Simulation summary

- fluorite-type nickel disilicide: GGA-PBEsol net magnetic moment μ 0.00 μB/atom
- Sc2Mg2Zr2Nb4NiAl9 [R-3m]: r²SCAN bulk modulus 117 GPa
- Sc2O2Te [P21/m]: r²SCAN mass density 4.85 g cm⁻³, E_hull (compound itself excluded from the hull) -9 meV per atom, cohesive energy per atom 6.26 eV per atom
- hexagonal CaMg2Te3 [P63/mmc]: a search for surface states (r2SCAN+rVV10) (remark: may differ on a face or cut of like energy) calculated intrusion of empty surface bands into the bulk gap 0.00 eV, calculated in-gap extent of occupied surface states above the bulk VBM 0.00 eV, calculated combined extension of occupied and unoccupied surface states into the gap 0.00 eV